First-principles data

Task: estimate the r2SCAN+D3(BJ) result for InBNP (R3m).
Answer: conduction-band effective mass 0.16 m_e

Task: estimate the MS2 result for BaCaZr2O6 (I-42m) (on the lattice of SrCaZr2O6).
Answer: conduction-band effective mass 1.02 m_e